First-principles data

1. WC (space group Cmcm), on the lattice of WB: optB86b-vdW D(E) averaged from about 0.2 eV below to about 0.2 eV above EF 0.443 states/eV per atom, ⟨vF⟩ 6.221 10⁵ m/s
2. Al2SeS (space group Pmn21): GGA-PBE ΔEf -0.74 eV per atom